compound, space group, case, theory, κ_L along a [W/m·K], b-axis lattice thermal conductivity [W/m·K], lattice thermal conductivity along the c axis [W/m·K]
IrPTe, P21/c, at 600 K, r2SCAN, 17, 18, 20